Computed values

PET-MAD-S 1.6 (machine-learned potential) run on Pb2SnSSe2 [P3m1] finished: mean atomic volume = 28.0 Å³ per atom
PBE run on Ga4P3As [P-4m2, no. 115] finished: calculated widest gap in the density of states around E_F = 1.164 eV, calculated occupied-unoccupied gap = 1.164 eV; vs experiment: GaP0.75As0.25 (alloy, F-43m): band gap = 2.12 eV (300 K, indirect, single-crystal epitaxial film, optical measurement)
r²SCAN run on WSSe [R3m, no. 160], freestanding sheet, N = 4 layers (remark: doubtful) finished: WF = 3.28 eV
vdW-DF-cx run on α-Rh2O3, substitutional Ni on the Rh site, on 1 of 16 sublattice sites finished: total spin moment m_s of the cell = 1.06 μ_B, largest local magnetic moment (spin contribution) = 0.974 μ_B
PBEsol+D3(BJ) run on MgZnI4 [P2/m, no. 10] finished: orientationally averaged effective hole mass (harmonic average) = 0.655 m_0
LDA run on YIr2Si2 [I4/mmm], (100) surface, 6.0 Å film finished: surface energy per unit area = 2.44 J/m2
MACE-MPA-0 (machine-learned potential) run on ScV3NiN5 [Amm2, no. 38] finished: highest Γ-point phonon frequency of the simulation cell = 779.5 cm^-1
LDA run on CdHgTe2(11-20) surface [R3m, no. 160], slab thickness = 4.7 Å finished: surface energy per unit area = 0.35 J/m2
LDA+U run on ZrTiO4(100) surface [I-4m2, no. 119], slab thickness = 5.8 Å (remark: doubtful: it includes the strain energy of another functional's geometry) finished: surface energy per unit area = 1.12 J/m2
rigid-ion Morse (force field) run on NiCoO2 [R-3m, no. 166] finished: mean atomic volume = 13.2 Å³ per atom
SevenNet-0 (machine-learned potential) run on TiN, substitutional Mo on the Ti site, on 1 of 16 sublattice sites finished: substitution energy = 3.30 eV
PBEsol run on B2 IrAl(110) surface [Pm-3m, no. 221], slab thickness = 6.3 Å finished: mean nearest-neighbour (NN) spacing = 2.556 Å, z_max − z_min of the slab's atomic positions = 4.407 Å, smallest interatomic separation = 2.516 Å